First-principles data

PET-OMat-S (machine-learned potential) predicts that La2CuGeAl6 in P4mm, No. 99 has a Hill shear modulus of 33.69 GPa, an E_VRH of 87.76 GPa, an elastic tensor component C11 of 115.2 GPa, an elastic tensor component C12 of 47.59 GPa, an elastic tensor component C13 of 55.56 GPa and an elastic tensor component C33 of 119.3 GPa.
DFT (PBEsol) gives KRb2CuO2 in I4/mmm, No. 139 a V/N of 23.2 Å3/atom.